With VASP (PBE, rigid bands), we obtain for H|Ge1Si1|F at +2.5% strain with 5×10¹² electrons per cm² a Stark shift of the gap of 6 meV.
Calculations on CN|Si1Ge1|CN at +2% strain with 20×10¹² electrons per cm² with our DFT code (LDA, charged gate) yield a Stark shift of the gap of -26 meV.